Simulation summary

An ordered monolayer of the thiol C12H23F3S (R-SH → RS* + H*, R = 12,12,12-trifluorododecyl, H* on a surface anion) on bare α-Al₂O₃(0001) slab was studied in BEEF-vdW on rev-vdW-DF2 geometries (remark: not checked against measurements; a small difference, which magnifies errors; at one density or more, includes a rearrangement of the surface; at one density or more, a surface atom has sunk, which raises the work function, and another form may be as low), where its reaction energy per added molecule (on going from 3.41 to 3.83 per nm², negative if favourable) equals 0.0 eV.

Within optB88-vdW//r2SCAN+rVV10, an inhibitor layer of acetic acid (bound by AcOH + OH* → C2H3O2* + H2O) on Cu2O(100) with 5.6 bridging OH per nm² (a model of copper's native oxide) (1.43 nm² cell) (remark: r2SCAN+rVV10 missed its lab check on layers' densities and losses) is found to have a reaction energy per added molecule (from 0 to 0.7 per nm²) of -0.24 eV, a reaction energy per added molecule (from 0.7 to 1.4 per nm²) of -0.04 eV, a reaction energy per added molecule (from 1.4 to 2.1 per nm²) of -0.51 eV, a reaction energy per added molecule (from 2.1 to 2.8 per nm²) of -0.14 eV, a reaction energy per added molecule (from 2.8 to 3.5 per nm²) of -0.36 eV and a reaction energy per added molecule (from 3.5 to 4.2 per nm²) of -0.35 eV.

An ordered monolayer of the phosphonic acid C6H7O3P (R-PO(OH)2 → RPO3H* + H*, R = phenyl, H* on a surface anion) on bare monoclinic HfO2(-111) was studied in r2SCAN+rVV10 on rev-vdW-DF2 geometries (remark: not checked against measurements; a small difference, which magnifies errors; at one density or more, a proton has passed between the heads, so the equation gives their average form; at one density or more, protons moved, so the layer isn't quite the equation's product), where its reaction energy per added molecule (on going from 2.29 to 4.58 per nm², negative if favourable) equals -2.1 eV.

An inhibitor layer of acetone (bound by acetone → C3H5O* + ½ H2) on bare Mo(110) (1.54 nm² cell) was studied in rev-vdW-DF2//r2SCAN+rVV10 (remark: r2SCAN+rVV10 missed its lab check on layers' densities and losses), where its reaction energy per added molecule (from 3.9 to 4.6 per nm²) equals -0.36 eV and its reaction energy per added molecule (from 4.6 to 5.2 per nm²) equals 0.17 eV.

Within BEEF-vdW on rev-vdW-DF2 geometries, an ordered monolayer of the carboxylic acid C3H6O2 (R-COOH → RCOO* + ½ H2, R = ethyl) on clean tungsten (110) surface (remark: not checked against measurements; a small difference, which magnifies errors; at one density or more, a carboxylate has bent over, and binds through its carbon too) is found to have a reaction energy per added molecule (on going from 3.54 to 4.04 per nm², negative if favourable) of -3.9 eV.

Within rev-vdW-DF2, an ordered monolayer of the amine C6H7N (R-NH2 → RNH2*, R = phenyl) on clean ruthenium (0001) surface (remark: not checked against measurements; a small difference, which magnifies errors; at one density or more, not every molecule is bonded to the surface) is found to have a reaction energy per added molecule (on going from 3.97 to 4.54 per nm², negative if favourable) of 0.3 eV.

An inhibitor layer of thiophene (bound by thiophene → C4H3S* + ½ H2) on pristine Cu(111) (cell footprint 1.48 nm²) was studied in rev-vdW-DF2//r2SCAN+rVV10 (remark: r2SCAN+rVV10 missed its lab check on layers' densities and losses), where its reaction energy per added molecule (from 0 to 0.7 per nm²) equals 0.07 eV, its reaction energy per added molecule (from 0.7 to 1.3 per nm²) equals -0.01 eV, its reaction energy per added molecule (from 1.3 to 2 per nm²) equals -0.07 eV, its reaction energy per added molecule (from 2 to 2.7 per nm²) equals 0.00 eV, its reaction energy per added molecule (from 2.7 to 3.4 per nm²) equals -0.01 eV and its reaction energy per added molecule (from 3.4 to 4 per nm²) equals 0.01 eV.

Within rev-vdW-DF2//r2SCAN+rVV10, an inhibitor layer of acetylacetone (enol) (bound by Hacac → C5H7O2* + ½ H2) on clean TiN(100) surface (cell footprint 1.78 nm²) (remark: r2SCAN+rVV10 missed its lab check on layers' densities and losses; its electronic state is in doubt) is found to have a reaction energy per added molecule (from 3.4 to 3.9 per nm²) of 0.22 eV.

Within rev-vdW-DF2, an ordered monolayer of the phosphonic acid C2H7O3P (R-PO(OH)2 → RPO3H* + ½ H2, R = ethyl) on bare Co(0001) (remark: not checked against measurements; a small difference, which magnifies errors) is found to have a reaction energy per added molecule (on going from 3.17 to 3.81 per nm², negative if favourable) of -2.0 eV and a reaction energy per added molecule (on going from 3.81 to 4.76 per nm², negative if favourable) of -2.1 eV.

Within HSE06-D3(BJ)//r2SCAN+rVV10, an inhibitor layer of isopropanol (bound by iPrOH → C3H7O* + H*, opening a bond of the surface) on a-Si₃N₄ with 4.3 NH₂/nm² and 4.3 NH/nm² (cell footprint 1.16 nm²) (remark: r2SCAN+rVV10 missed its lab check on layers' densities and losses; one more molecule would fit; one patch of a glass that a learned potential made; sensitive to the site; the slab has a lower form; this layer may not form) is found to have a reaction energy per added molecule (from 0.9 to 1.7 per nm²) of -1.49 eV and a reaction energy per added molecule (from 1.7 to 2.6 per nm²) of -0.76 eV.

Within RPBE//r2SCAN+rVV10, an inhibitor layer of aniline (bound by aniline → C6H6N* + H*) on bare RuO2(110) (1.18 nm² cell) (remark: r2SCAN+rVV10 missed its lab check on layers' densities and losses; another form of the layer is likelier; its electronic state is in doubt) is found to have a reaction energy per added molecule (from 0 to 0.9 per nm²) of -0.55 eV, a reaction energy per added molecule (from 0.9 to 1.7 per nm²) of -0.59 eV and a reaction energy per added molecule (from 1.7 to 2.6 per nm²) of 0.15 eV.

An inhibitor layer of hexamethyldisilazane (bound by SiMe3(NHSiMe3) + H* → SiC3H9* + SiC3H11N) on OH-terminated amorphous SiO₂ (4.1 OH nm⁻²) (cell footprint 1.45 nm²) was studied in HSE06-D3(BJ)//r2SCAN+rVV10 (remark: r2SCAN+rVV10 missed its lab check on layers' densities and losses; one patch of a glass that a learned potential made; the slab has a lower form), where its reaction energy per added molecule (from 0 to 0.7 per nm²) equals -0.91 eV, its reaction energy per added molecule (from 0.7 to 1.4 per nm²) equals -0.89 eV, its reaction energy per added molecule (from 1.4 to 2.1 per nm²) equals -0.67 eV, its reaction energy per added molecule (from 2.1 to 2.8 per nm²) equals -0.51 eV and its reaction energy per added molecule (from 2.8 to 3.4 per nm²) equals -0.18 eV.